According to DFT (r2SCAN), Al$_2$Cu (#164) has an a-axis lattice constant of 2.824 Å, a unit-cell parameter c of 6.191 Å, a theoretical density of 4.564 g/cm^3, a ⟨d$_{NN}$⟩ of 2.554 Å and a shortest interatomic distance of 2.554 Å. Experimentally, Al2Cu (θ, I4/mcm) has a density of 4.36 g/cm³.
At the DFT-PBEsol level, the (11-20) surface of MnZnS2 (P3m1) (3.8 Å film) (remark: not the ground state) shows a magnetic moment of 1.2 Bohr magnetons per atom.